Computed values

crystal	symmetry	case	method	remark	result
gaseous SiO(OH)2	-	name: dihydroxooxosilicon	binary-encounter-Bethe (BEB) theory on Hartree-Fock orbitals with an ωB97M-V threshold	not checked against measurements	total electron-impact ionization cross section at 100 eV 7.37 Å²; total electron-impact ionization cross section at 200 eV 6.29 Å²; total electron-impact ionization cross section at 500 eV 3.91 Å²; total electron-impact ionization cross section at 1000 eV 2.42 Å²
the gas-phase reaction SiH3(NMe2) + HF → SiH3F + HNMe2	-	-	r²SCAN-D4//PBE0-D3(BJ)	not checked against measurements	reaction enthalpy at 298 K -79.3 kJ/mol
bare (101̄0) surface of wurtzite ZnO	-	ligand transfer O* + CF4 → O-CF3* + F*, which hands F to a top Zn atom (originally bonded to 3 O), 1.34 nm² supercell	transition-state theory on HSE06-D3(BJ)//r²SCAN+rVV10	not checked against measurements	log10 of the rate of crossing the barrier in s⁻¹ (from the gas at 1 Torr, per free site, 150 °C) -25.5; log10 of the rate of crossing the barrier in s⁻¹ (from the gas at 1 Torr, per free site, 250 °C) -20.1; log10 of the rate of crossing the barrier in s⁻¹ (from the gas at 1 Torr, per free site, 350 °C) -16.5; log10 of the rate constant of crossing the barrier in s⁻¹ (from the adsorbed state, 150 °C) -17.7; log10 of the rate constant of crossing the barrier in s⁻¹ (from the adsorbed state, 250 °C) -12.0; log10 of the rate constant of crossing the barrier in s⁻¹ (from the adsorbed state, 350 °C) -8.2
H₂O₂(ads) → OOH(ads) + H(ads) on the Ir(111) surface	-	-	rev-vdW-DF2	further bonds break past the saddle	O-H distance in the transition state (breaking bond) 1.40 Å; magnitude of the transition state's imaginary frequency (rigid slab) 1053 cm-1; net Bader charge on the adsorbate in the transition state -0.17 e; zero-point correction to the forward barrier -0.19 eV
Si₄₄N₆₂H₂₆ supercell representing amorphous SiN:H with 20 at% H	-	reaction Si-N + HF → Si-F + H-N of one molecule with one Si-N bond, a single bond of length 1.78 Å selected for low TS energy, target Si bound to 4 N, departing N bound to 1 H plus 2 Si at 112° and 133° from the bond	PBE0-D3(BJ) on r²SCAN+rVV10 geometries	the glass is a bond-switching model; the highest of 2 saddles; the attacked bond doesn't fully break; a higher saddle may lie on the way	calculated gap of the cell at Γ (at the transition state) 5.73 eV
diamond cubic silicon	Fd3̄m	C in an interstitial position (Cᵢ), charge state +1, 1 unpaired electron, free-carrier scattering neglected	r²SCAN + T-matrix and Boltzmann transport	this method missed its lab check on dopants that give free carriers; leaves out scattering by the defect's spin or reorientation	lattice thermal conductivity at 300 K (1e17 defects/cm³) 164 W/(m K); lattice thermal conductivity at 300 K (1e18 defects/cm³) 161 W/(m K); lattice thermal conductivity at 300 K (1e19 defects/cm³) 137 W/(m K); lattice thermal conductivity at 300 K (1e20 defects/cm³) 78.6 W/(m K)
one Ag atom on free-standing single-layer 1H-MoS₂ with 2 S vacancies at nearest separation across the two faces, at +2% (tensile) biaxial strain	-	-	RPBE on r²SCAN+rVV10 geometries	the same calculation in r2SCAN+rVV10 missed its lab check	binding energy (at its deepest site, against the free atom, positive if bound) 1.58 eV; energy relative to the free atom (at the transition state for passing through) 1.69 eV; energy relative to an adatom on the pristine sheet (at its deepest site) -1.65 eV; energy relative to an adatom on the pristine sheet (at the transition state for passing through) 1.62 eV
carbon (C)	Fd3̄m	substitutional Mg atom (Mg_C), charge +1, spin 3/2, about Td symmetry, nucleus: Mg with 12 C at 1.87 to 2.56 Å, part of the defect, 1.87 Å from the atom with the most spin	HSE06	the isotropic part lacks core polarization	principal ²⁵Mg hyperfine value (smallest in size) 14.2 MHz; principal ²⁵Mg hyperfine value (middle in size) 14.2 MHz; principal ²⁵Mg hyperfine value (largest in size) 14.2 MHz
the gas-phase dissociative electron attachment e⁻ + FSO3H → SO2F + OH⁻	-	parent molecule: fluorosulfonic acid	B2GP-PLYP-D3(BJ)//ωB97X-D3(BJ)	not checked against measurements	thermochemical threshold energy at 0 K 2.05 eV
a-Si₃N₄ with 4.3 NH₂/nm² and 4.3 NH/nm²	-	reaction [C4H10O3Si]H* + HfCl4 → [C4H10O3Si]HfCl3* + HCl at a full inhibitor layer of butyltrihydroxysilane (bound by Si(nBu)(OH)3 + NH2* → SiC4H11O3* + NH3; 3.4 per nm²), 10 Pa gas pressure, 1.16 nm² cell	transition-state theory on r²SCAN+rVV10	not checked against measurements; from a constrained structure, not a true saddle; its edge-sharing tetrahedra may be unusually reactive; one patch of a glass that a learned potential made; the slab has a lower form; the top may be a constrained point on the way into the layer; with estimated vibrations	Arrhenius activation energy of the reaction from the adsorbed state (250 °C) 0.71 eV; log10 of the prefactor of the reaction from the adsorbed state in s⁻¹ (250 °C) 14.4; log10 of the rate constant of the reaction from the adsorbed state in s⁻¹ (250 °C) 7.5; log10 of the reaction probability per collision (250 °C) -1.1
zinc-blende Ge₀.₅Si₀.₅	-	Al-for-Si substitution (Al_Si), ordered cell, defect charge -1	r²SCAN	-	on-site force constant of Al (in any direction) 11.4 eV/Å²
the reaction Rh(EtCp)(cod)(g) + 15 (CH3)2NNH2(g) → Rh(s) + 15 CH3NCH2(g) + 15 HCN(g) + 51/2 H2(g)	-	cod: 1,5-cyclooctadiene	ωB97M(2) with measured sublimation enthalpies	the same calculation in ωB97M-V missed its lab check	reaction enthalpy at 298 K 20.56 eV